DFT results

Formula, System, Theory, Wiberg bond order from W to the ligand's phosphoryl O, Lowest W–oxo Wiberg bond index, Maximum W–O(oxo) Wiberg bond index (WBI), Wiberg bond order of the W–hydroxide bond, Wiberg bond index (WBI) of the W–water bond
aqueous-phase [WO2(H2PO4)(OH)(H2O)2], "distorted octahedral, singlet, ligand bound by 1 phosphoryl O, protonated at phosphoryl O ×2; ligand, in any protonation state: phosphate", ωB97M-V/SMD//B3LYP-D4 with no outer waters, 0.53, 1.69, 1.71, 0.82, 0.22